When NaNCO (R3m, no. 160) (+1% (0001) biaxial strain) is calculated with LDA, the hole conductivity effective mass (directional harmonic mean) is 2.260 m_0. When antifluorite Li2S (Fm-3m) is calculated with AM05, the hole conductivity effective mass (directional harmonic mean) is 0.720 m_0. When ordered Sc0.5Al0.5N (R3m, no. 160) (uniaxial strain ∥ [1-100]: +1.6%, transverse dimensions constant) is calculated with LAK (remark: doubtful), the hole conductivity effective mass (directional harmonic mean) is 2.212 m_0. When antifluorite Li2Se (Fm-3m) is calculated with PBE+D3, the hole conductivity effective mass (directional harmonic mean) is 0.567 m_0. When stishovite (silica) (-2.4% [110] uniaxial strain) is calculated with AM05, the hole conductivity effective mass (directional harmonic mean) is 1.157 m_0. We ran LDA on ilmenite CdSnO3 (R-3) (remark: doubtful) and found that its hole conductivity effective mass (directional harmonic mean) is 2.468 m_0. We ran PBE on Ruddlesden-Popper Sr2TiO4 (I4/mmm) (-1% biaxial strain in the (001) plane) and found that its hole conductivity effective mass (directional harmonic mean) is 1.460 m_0. We ran SCAN on w-boron nitride (P63mc, no. 186) (+1.5% shear, axes [11-20] and [0001]) and found that its hole conductivity effective mass (directional harmonic mean) is 0.664 m_0, its strain energy is 1.427 meV atom⁻¹ and its shear stress σs is 5.355 GPa. When CdS (cadmium sulphide) (Cmc21, no. 36) is calculated with PBE, the hole conductivity effective mass (directional harmonic mean) is 0.336 m_0. When CdS (P63mc) is measured, the hole mass is 0.8 m_e (density-of-states). When CdZnS2 (P-4m2) (at 2 GPa) is calculated with PBEsol+D3(BJ)+SOC, the hole conductivity effective mass (directional harmonic mean) is 0.354 m_0. When cubic SrF2 (Fm-3m) is calculated with PBEsol, the hole conductivity effective mass (directional harmonic mean) is 2.115 m_0, the G_Hill is 34.48 GPa, the Young's modulus (Voigt–Reuss–Hill average) is 89.56 GPa, the C11 is 126.1 GPa and the C12 is 48.23 GPa. Measurements on it find a shear modulus of 35 GPa (cubic, polycrystal, 293 K), a Young's modulus of 89 GPa, a C11 of 124 GPa (cubic, single crystal, 298 K) and a C12 of 43.05 GPa (fluorite, single crystal, 300 K, ultrasonic). When ordered K0.75Li0.25Br (Pm-3m, no. 221) is calculated with PBE, the hole conductivity effective mass (directional harmonic mean) is 1.320 m_0, the G_Hill is 8.27 GPa, the Young's modulus (Voigt–Reuss–Hill average) is 20.96 GPa, the highest phonon frequency at q = 0 for the cell used in the calculation is 135.8 1/cm, the Poisson's ratio (Voigt–Reuss–Hill average) is 0.267 and the polycrystalline longitudinal sound velocity is 3.124 km s⁻¹. When zinc-blende beryllium sulfide (F-43m, no. 216) (external pressure of 6 GPa) is calculated with PBEsol, the hole conductivity effective mass (directional harmonic mean) is 0.440 m_0, the G_Hill is 70.31 GPa, the Young's modulus (Voigt–Reuss–Hill average) is 176.4 GPa, the C11 is 184.6 GPa and the C12 is 87.24 GPa. We ran LDA on famatinite Ga0.75Al0.25As and found that its hole conductivity effective mass (directional harmonic mean) is 0.118 m_0. We ran PBEsol on rock-salt magnesium sulfide (external pressure of 15 GPa) and found that its hole conductivity effective mass (directional harmonic mean) is 0.483 m_0, its G_Hill is 78.79 GPa, its Young's modulus (Voigt–Reuss–Hill average) is 198.2 GPa, its C11 is 285.6 GPa and its C12 is 61.97 GPa. We ran PBE+D3 on antifluorite Li2Te (Fm-3m) (+2.4% uniaxial strain along [111], other dimensions held) (remark: doubtful) and found that its hole conductivity effective mass (directional harmonic mean) is 0.376 m_0, its strain energy is 4.590 meV atom⁻¹ and its σ_uniaxial (tensile > 0) is 3.570 GPa.